Simulation summary

| Crystal | Space group | System | Theory | Average phonon linewidth-to-frequency ratio at 300 K from the Boltzmann transport equation with HSE06 [%] | Coherence (tunnelling) conductivity normalised to total κL at 300 K (HSE06 + BTE) [%] |
|---|---|---|---|---|---|
| KFePtO4 | P2/m | temperature: 300 | Boltzmann equation in the hybrid HSE06 | 2.51 | 2.28 |